Calculated properties

The reaction MoF6 → MoF5* + F* at a full inhibitor layer of acetic acid (bound by AcOH + OH* → C2H3O2* + H2O; 3.4 per nm²) on amorphous SiO2 with 4.1×10¹⁴ OH/cm² (cell footprint 1.45 nm²) was studied in rev-vdW-DF2//r2SCAN+rVV10 (remark: not checked against measurements; an unconfirmed saddle; one patch of a glass that a learned potential made; the slab has a lower form), where its ΔE‡ relative to the separated reactants equals 1.16 eV and its ΔE‡ (from the adsorbed state) equals 1.41 eV. Within HSE06 on r2SCAN geometries, an O atom (bonded to 4 Zn; 2.44 Å from the defect) at interstitial H (charge -1; as a hydroxyl; nearest metals Zn at 2.4 Å, Zn at 2.6 Å, Zn at 2.7 Å, Zn at 2.7 Å and Zn at 2.9 Å) in a-In-Zn-O (cation ratio In:Zn = 1:1) (remark: such values missed their lab check; a learned potential made the glass; it may ionize in a larger cell; metals trap two of the electrons, and in HSE06 such forms are almost never as stable as charge +1; includes a lasting rearrangement of the glass) is found to have a C_Q (e²qQ/h) of ¹⁷O of 2.13 MHz. Within PBEsol ΔSCF on r2SCAN geometries, Hf on Ti's site in rutile TiO2 (P42/mnm) (charge 0, atom: Ti with 6 O at 1.92 to 2.01 Å, 3.0 Å from the defect) (remark: such values missed their lab check, which had only other elements) is found to have an EB(Ti 2p) − EB(Ti 2p, perfect crystal) of -0.07 eV. gaseous Pt(MeCp)Me2 (name: dimethyl(methylcyclopentadienyl)platinum) was studied in ωB97X-D3(BJ), where its zero-point vibrational energy equals 5.036 eV.